Calculations on rhombohedral ordered In0.25Al0.75P0.5Sb0.5 (R3m, no. 160) with HSE12s yield a calculated energy band gap of 1.2 eV.
Calculations on cubic FeMn (Pm-3m, no. 221) with HSE12 (remark: doubtful; without LO-TO splitting) yield a highest-frequency Γ mode without LO–TO splitting of 238 cm^-1.
Calculations on tetragonal ordered NbSi0.75Ge0.25Se (I-42m, no. 121) with r2SCAN+D3(BJ) (remark: doubtful: the reference from which the result counts may be unsound) yield an energy relative to the composition-weighted average of NbSiSe and NbGeSe in their P4/nmm forms of 0.236 meV atom⁻¹.
Calculations on tetragonal TiRhAg2 (I4/mmm, no. 139) with HSE06 yield a V/N of 16 Å3/atom.
Calculations on cubic Y3ZrO (Pm-3m, no. 221) with OFR2 yield a mean density of states in a window of roughly ±0.2 eV centred on EF of 1.233 states/eV per atom.
Calculations on tetragonal CaPt3P (P4mm, no. 99) with r²SCAN yield a basal-plane ρe-ph at 300 K of 37.54 micro-ohm cm, a phonon resistivity ρph parallel to c at T = 300 K of 16.94 micro-ohm cm, a λe-ph of 0.728 and an electronic mean free path ℓ at 300 K of 5.762 nm.
With PET-OMat-S+D3(BJ) (machine-learned potential), we obtain for ZnIn2SnN4 (I-4) (+2.25% shear strain between [100] and [001]) a frequency of the lowest Γ-point optical mode (negative values denote imaginary frequencies) of 122.5 cm^-1.
Calculations on Fr2CaTe2 (Ibam) with HSE06 yield a calculated minimum direct band gap of 2.900 eV.